Simulation summary

Task: estimate the r2SCAN meta-GGA result for Pd3Te2Se6 (space group R-3).
Answer: width of the photon-energy interval showing hyperbolic behaviour 0.00 eV, chroma √(a*² + b*²) 4, CIELAB lightness 71.7, a* 1, b* 4 and minimum principal-axis plasma energy ħω_p,min 2.69 eV

Q: What does r2SCAN meta-GGA give for Co5Al4Si (space group P4/mmm)?
A: The width of the photon-energy interval showing hyperbolic behaviour is 0.00 eV, the chroma √(a*² + b*²) is 4, the CIELAB lightness is 72, the a* is 0.00, the b* is 4 and the minimum principal-axis plasma energy ħω_p,min is 3.90 eV.

Q: What does r2SCAN+rVV10 give for Cu2ZnSnTe3S (space group Cm)?
A: The width of the photon-energy interval showing hyperbolic behaviour is 0.00 eV, the chroma √(a*² + b*²) is 3, the CIELAB lightness is 62, the a* is -2, the b* is -2 and the solar absorptivity of a planar surface is 68 %.

Task: estimate the r2SCAN meta-GGA result for YZr2Sn (space group Cmcm).
Answer: width of the photon-energy interval showing hyperbolic behaviour 0.00 eV, chroma √(a*² + b*²) 5, CIELAB lightness 78, a* -4, b* 4 and minimum principal-axis plasma energy ħω_p,min 0.95 eV

Task: estimate the r2SCAN meta-GGA result for D022-TiGa3.
Answer: width of the photon-energy interval showing hyperbolic behaviour 0.00 eV, chroma √(a*² + b*²) 4, CIELAB lightness 78, a* -1, b* -4 and minimum principal-axis plasma energy ħω_p,min 4.49 eV

Task: estimate the r2SCAN meta-GGA result for Pd13Se2 (space group P-1).
Answer: width of the photon-energy interval showing hyperbolic behaviour 0.00 eV, chroma √(a*² + b*²) 4, CIELAB lightness 83, a* 0.00, b* 4 and minimum principal-axis plasma energy ħω_p,min 2.51 eV

Q: What does r2SCAN meta-GGA give for CrB-type YGe?
A: The width of the photon-energy interval showing hyperbolic behaviour is 0.45 eV, the chroma √(a*² + b*²) is 5, the CIELAB lightness is 71, the a* is -2, the b* is -4 and the minimum principal-axis plasma energy ħω_p,min is 1.99 eV.

Q: What does r2SCAN+rVV10 give for Hf3Si2 (space group P4/mbm)?
A: The width of the photon-energy interval showing hyperbolic behaviour is 0.00 eV, the chroma √(a*² + b*²) is 4, the CIELAB lightness is 75, the a* is 0.00, the b* is 4 and the minimum principal-axis plasma energy ħω_p,min is 3.37 eV.